Calculated properties

monoclinic HfCaGeO5 in C2/c, +2% (001) biaxial strain
functional: DFT (PBEsol)
atomic volume: 13.5 Å³/atom

hexagonal Al2Pt3La in P6/mmm
functional: hybrid DFT (HSE06)
DOS within ~0.2 eV of EF: 0.292 states/eV per atom

hexagonal AlRuNb6C4 in P-6m2
functional: SCAN+rVV10
remark: doubtful: it includes the strain energy of another functional's geometry
formation energy from the elements: -0.57 eV/atom

HfSnO4 in C2/c, +1.5% biaxial strain in the (100) plane
functional: HSE06+BSE
refractive index at 589 nm including excitonic effects: 2.209

orthorhombic Bi2S2Se in Immm
functional: DFT (r2SCAN)
hole conductivity effective mass (directional harmonic mean): 0.257 m₀

monoclinic GaInSbP in Cm
functional: DFT (PBEsol)
formation energy from the elements: -0.14 eV/atom

rhombohedral ZrScP2 in R-3m
functional: HSEsol+SOC
DOS within ~0.2 eV of EF: 0.331 states/eV per atom
avg. Fermi velocity vF: 7.273 10⁵ m/s

Cd3Zn3Te5Se in Cm
functional: hybrid DFT (HSE06)
remark: doubtful: it includes the strain energy of another functional's geometry
formation energy from the elements: -0.49 eV/atom

YCu2Zn3 in P6/mmm
functional: DFT (PBEsol)
resistivity–mean free path product in the basal plane: 11.25 10⁻¹⁶ Ω m²
c-axis resistivity scaling figure of merit (ρ0λ): 9.064 10⁻¹⁶ Ω m²
Poisson's ratio (Hill): 0.284
polycrystalline longitudinal elastic wave velocity vl: 4.924 km s⁻¹
transverse sound velocity vt of the polycrystalline aggregate: 2.703 km s⁻¹
Debye temperature ΘD from the average sound velocity: 361.1 K

WO2 in Fm-3m, +1% biaxial strain in the (001) plane, other dimensions held
functional: DFT (r2SCAN)
lowest ω_opt(Γ) (< 0 if imaginary): -247.9 cm⁻¹

Ga3AlPAs3 in Pmm2, -3% biaxial strain in the (001) plane
functional: optB86b-vdW
energy difference ΔE with respect to the unstrained lattice: 15.47 meV per atom
avg. in-plane stress (+ = tension): -3.798 GPa

orthorhombic Cd2BeS2Se in Imm2
functional: DFT (r2SCAN)
hole conductivity effective mass (directional harmonic mean): 0.398 m₀

trigonal Al9Nb2Ti in P-3m1
functional: DFT (PBEsol)
formation energy from the elements: -0.31 eV/atom

trigonal YLaO3 in P-3m1
functional: DFT (r2SCAN)
a-axis length: 3.798 Å
unit cell dimension c: 11.98 Å
D_calc: 6.119 g/cm^3
nearest-neighbor distance averaged over all atoms: 2.350 Å
shortest La–neighbor distance in the first coordination shell: 2.308 Å
maximum distance from La to its first-shell neighbors: 2.684 Å

rhombohedral MgAsSe3 in R-3
functional: MACE-MPA-0+D3(BJ) (machine-learned potential)
K0: 27 GPa

tetragonal Sc2BaO2 in I4/mmm
functional: MACE-MPA-0 (machine-learned potential)
VRH shear modulus G: 22.49 GPa
VRH-averaged elastic modulus E: 54.98 GPa
c11: 88.20 GPa
c12: 31.80 GPa
c13: 19.70 GPa
c33: 29.13 GPa

RbCd4P2As in R-3m, +1% biaxial strain in the (0001) plane
functional: BEEF-vdW
energy difference ΔE with respect to the unstrained lattice: 1.166 meV per atom
avg. in-plane stress (+ = tension): 0.845 GPa

orthorhombic PdTl2Cl3Br in Amm2, uniaxially strained by -0.8% along [001]
functional: TASK
calculated VBM–CBM gap: 1.49 eV

orthorhombic LuMgNO in Pmma
functional: DFT (r2SCAN)
lowest ω_opt(Γ) (< 0 if imaginary): 75.23 cm⁻¹
⟨ε∞⟩: 4.562
static refractive index n(0) averaged over directions: 2.136

CdMg3Te4 in Pmm2
functional: DFT (r2SCAN)
formation energy from the elements: -0.94 eV/atom

HfPt2 in I4/mmm
functional: PET-MAD-S 1.6 (machine-learned potential)
K0: 169 GPa

orthorhombic InZnAg2La in Cmcm
functional: DFT (r2SCAN)
atomic volume: 22.8 Å³/atom

orthorhombic ZnMgO2 in Cmmm, +1.5% (001) biaxial strain, out-of-plane dimension fixed
functional: DFT (r2SCAN)
calculated VBM–CBM gap: 2.49 eV
measured: Mg0.5Zn0.5O (alloy): band gap = 4.5 eV (film)

tetragonal Pt2Mg2Ca in I4/mmm
functional: rMS-RPBEl
DOS within ~0.2 eV of EF: 0.354 states/eV per atom

rhombohedral AuBa2As in R3m
functional: evGW0@r²SCAN
calculated VBM–CBM gap: 1.13 eV

tetragonal Ni3Ge in I4/mmm
functional: SG4
resistivity–mean free path product in the basal plane: 11.71 10⁻¹⁶ Ω m²
c-axis resistivity scaling figure of merit (ρ0λ): 5.555 10⁻¹⁶ Ω m²

rhombohedral NbTaK2O6 in R3
functional: PBEsol+DMFT
largest long-lived d-shell local moment in the paramagnetic state: 0.000 Bohr magnetons
max. d-shell μ_inst: 1.362 Bohr magnetons

wurtzite InN, uniaxially strained by -1.5% along [1-100]
functional: DFT (PBEsol)
energy difference ΔE with respect to the unstrained lattice: 1.714 meV per atom
uniaxial stress σ (positive in tension): -2.215 GPa

rhombohedral KScTe2 in R3m
functional: DFT (PBEsol)
atomic volume: 34.6 Å³/atom

β-MoB in Cmcm, +0.8% biaxial strain in the (001) plane
functional: DFT (PBEsol)
remark: without LO-TO splitting
highest optical phonon frequency at Γ: 710 cm⁻¹

rhombohedral Mn2AuLa in R3m
functional: DFT (PBEsol)
remark: not the ground state
atomic volume: 21.2 Å³/atom

monoclinic WTaHf2S4Se4 in C2/m
functional: r²SCAN+D3(BJ)
avg. NN distance at the W site (6 neighbors): 2.491 Å